Au2Al2S2TeSe (#1)
functional: DFT-r2SCAN
hole effective mass (harmonic mean over directions): 0.516 m0

InB3N4 (#215)
functional: DFT-PBEsol
remark: doubtful
hole effective mass (harmonic mean over directions): 1.042 m0

Pb3HgSeTe3 (Amm2)
functional: mBEEF
hole effective mass (harmonic mean over directions): 0.308 m0

K2CdThTe3S (#6)
functional: DFT-PBEsol
hole effective mass (harmonic mean over directions): 0.617 m0
shear modulus (VRH average): 11.58 GPa
aggregate Young's modulus Y (VRH): 29.11 GPa
ω_max(Γ) of the simulation cell: 357.2 cm-1
ν_VRH: 0.257
polycrystalline longitudinal sound velocity: 2.658 km s⁻¹

InGa4P3As2 (#160)
functional: MGGAC
hole effective mass (harmonic mean over directions): 0.279 m0

SnZrI4Cl2 (#2)
functional: DFT (LDA)
hole effective mass (harmonic mean over directions): 0.630 m0
ω_max(Γ) of the simulation cell: 279.7 cm-1

CaBiAlO4 (C2/m)
functional: r2SCAN+D3(BJ)
hole effective mass (harmonic mean over directions): 3.914 m0

MgLu2SnO6 (#148)
functional: DFT (LDA)
remark: doubtful
hole effective mass (harmonic mean over directions): 1.849 m0